Simulation summary

| formula | system | method | remark | result |
|---|---|---|---|---|
| the reaction CH3CH(CH3)CH2CH(CH3)CH3* → CH3CH(CH3)CH2C(CH3)CH3* + H* on Ru(10-15) | - | r2SCAN+rVV10//rev-vdW-DF2 | not checked against measurements | reaction energy E_rxn, non-interacting separate adsorbates -0.24 eV |
| dissociation of adsorbed H2O into adsorbed OH and H on Si/Ti-terminated C54 TiSi2(131) (a < b < c setting) | - | r2SCAN+rVV10//rev-vdW-DF2 | not checked against measurements | reaction energy E_rxn, non-interacting separate adsorbates -0.56 eV |
| a-SiO2 with an OH site density of 4.1 sites/nm² | reaction [C2H3O2]* + HfCp2Cl2 → Cl* + [C2H3O2]Hf(C5H5)2Cl (HfCp2Cl2 = dichlorobis(cyclopentadienyl)hafnium) at a full inhibitor layer of acetic acid (bound by AcOH + OH* → C2H3O2* + H2O; 3.4 per nm²), 1.45 nm² periodic slab model | HSE06-D3(BJ)//r2SCAN+rVV10 | not checked against measurements; a spectator ligand has slipped on or left its metal; one patch of a glass that a learned potential made; the slab has a lower form | reaction energy before product desorption, relative to the separated reactants 0.18 eV |
| bare W(110) | reaction HfCp(NMe2)3 → Hf(C5H5)(NMe2)2* + NMe2* (HfCp(NMe2)3 = (cyclopentadienyl)tris(dimethylamido)hafnium) at a full inhibitor layer of ethanol (bound by EtOH → C2H5O* + ½ H2; 6.7 per nm²), less one molecule per cell,, 1.48 nm² cell | r2SCAN+rVV10 | not checked against measurements; a product has no bond to the surface, and might desorb; the reference layer relaxed to a lower form | reaction energy before product desorption, relative to the separated reactants 1.15 eV |
| the reaction TiCpCl3* + H* → TiCl3* + CpH* on N/Ti-terminated TiN(100) | - | RPBE//rev-vdW-DF2 | this method puts whole depositions too far uphill | reaction energy E_rxn, non-interacting separate adsorbates 0.54 eV |
| HI* + * → H* + I* on Mo(111), with * a surface site | - | r2SCAN+rVV10//rev-vdW-DF2 | not checked against measurements | reaction energy E_rxn, non-interacting separate adsorbates -2.67 eV |
| otherwise bare Si(001)-(2×1) | reaction OH* → O* + H* (decomposition of an adsorbed fragment; the group's H moves to a surface Si atom that is two bonds from its site, and its O atom bonds to a surface Si atom that is bonded to its site) at the two atoms of one dimer (Si-OH and Si-H), 2.36 nm² simulation cell | r2SCAN+rVV10 | not checked against measurements | energy of reaction -0.09 eV; ΔE_r to the product at the lowest-energy site found -0.67 eV |
| the reaction cyclo[C(CH2CH3)CH2CH2CH2CH2]* → cyclo[C(CH2CH3)CH2CH2CH2CH]* + H* on Rh(211) | - | r2SCAN+rVV10//rev-vdW-DF2 | not checked against measurements; the slab's lower magnetic state isn't used | reaction energy E_rxn, non-interacting separate adsorbates -0.75 eV |
| reaction cyclo[CH(SiCl2)CHCHCHCH]* → cyclo[CH(SiCl)CHCHCHCH]* + Cl* on Si-terminated hexagonal MoSi2(10-11) | - | RPBE//rev-vdW-DF2 | not checked against measurements | reaction energy E_rxn, non-interacting separate adsorbates -0.34 eV |
| a-HfO2 with an OH site density of 6.7 sites/nm² | reaction O-H* + HfI4 → O-HfI3* + HI at a full inhibitor layer of bis(dimethylamino)dimethylsilane (bound by SiMe2(NMe2)2 + H* → SiC4H12N* + C2H7N; 1.7 per nm²), 1.19 nm² periodic slab model | optB88-vdW//r2SCAN+rVV10 | not checked against measurements; includes a rearrangement of the surface; one patch of a glass that a learned potential made; other bonds change too | reaction energy between isolated reactants and isolated products -2.21 eV |
| clean Cu(111) surface | reaction Hf(OtBu)4 → Hf(OtBu)3* + OtBu* (Hf(OtBu)4 = tetrakis(tert-butoxo)hafnium) at a full inhibitor layer of acetylacetone (enol) (bound by Hacac → C5H7O2* + ½ H2; 2.7 per nm²), 1.48 nm² periodic slab model | rev-vdW-DF2//r2SCAN+rVV10 | not checked against measurements; the inhibitors move aside, over an unknown barrier | reaction energy before product desorption, relative to the separated reactants 0.15 eV |
| CH3C(O)CHCCH2* dissociation to CH3C(CH)O* + CH2C* on NiSi2(111)-Si | - | rev-vdW-DF2 | not checked against measurements | reaction energy E_rxn, non-interacting separate adsorbates 0.66 eV |
| decomposition step of surface-bound cyclic CH2CH2CH2CH2CH2CH to cyclic CH2CH2CH2CH2CHCH plus adsorbed H on Ir(111) | - | optB88-vdW//rev-vdW-DF2 | not checked against measurements | reaction energy E_rxn, non-interacting separate adsorbates -0.01 eV |
| Langmuir–Hinshelwood step Zn(C2H5)(a) + H(a) → Zn(a) + C2H6(a) on the (0001) face of Co | - | RPBE//rev-vdW-DF2 | this method puts whole depositions too far uphill | reaction energy E_rxn, non-interacting separate adsorbates 0.04 eV |
| elementary step Mo(H2O)N* → MoN* + H2O* on the Mo/N termination of β-Mo2N(001) | - | r2SCAN+rVV10//rev-vdW-DF2 | this method puts whole depositions too far uphill | reaction energy E_rxn, non-interacting separate adsorbates 0.39 eV |
| reaction CCCC* → 2 C2* on Ni-terminated δ-Ni2Si(100) (axes b < a < c) | - | optB88-vdW//rev-vdW-DF2 | not checked against measurements | reaction energy E_rxn, non-interacting separate adsorbates -0.07 eV |
| amorphous MgSiO3 | reaction Mg-O + HF → Mg-F + H-O of one molecule with one Mg-O bond, at one 2.03 Å bond picked for a low transition state, with the attacked Mg bonded to 5 O, and the leaving O to 1 Si and 2 Mg at angles of 132° and 134° to the bond | PBE0-D3(BJ) on r2SCAN+rVV10 geometries | the same calculation in r2SCAN+rVV10 missed its lab check on reaction energies; a learned potential made the glass; other bonds change too; the search is unsure in glasses with a metal; the molecule falls apart with no barrier; the attacked bond doesn't fully break | energy of the product minus that of the free molecule plus the empty glass -1.31 eV |
| SiCl3CH3* dissociation to CH3* + SiCl3* on CoSi2(111)-Si | - | rev-vdW-DF2 | not checked against measurements | reaction energy E_rxn, non-interacting separate adsorbates -0.58 eV |
| surface reaction PH2* → PH* + H* on the Si-terminated MnP-type RhSi(011) surface (axes b < a < c) | - | RPBE//rev-vdW-DF2 | not checked against measurements | reaction energy E_rxn, non-interacting separate adsorbates -0.22 eV |
| fragmentation Ti(CH2)(CH3)(a) → Ti(CH3)(a) + CH2(a) on (210)-oriented TiSi with silicon termination (axis convention b < c < a) | - | r2SCAN+rVV10//rev-vdW-DF2 | this method puts whole depositions too far uphill | reaction energy E_rxn, non-interacting separate adsorbates 0.36 eV |
| RuF5* → RuF4* + F* on Ru/Si-terminated RuSi(110) with the CsCl structure | - | rev-vdW-DF2 | this method puts whole depositions too far uphill | reaction energy E_rxn, non-interacting separate adsorbates -0.75 eV |
| Al(C2H5)Cl2(a) → AlCl2(a) + C2H5(a), IrAl(110), Al/Ir termination | - | rev-vdW-DF2 | this method puts whole depositions too far uphill | reaction energy E_rxn, non-interacting separate adsorbates -0.25 eV |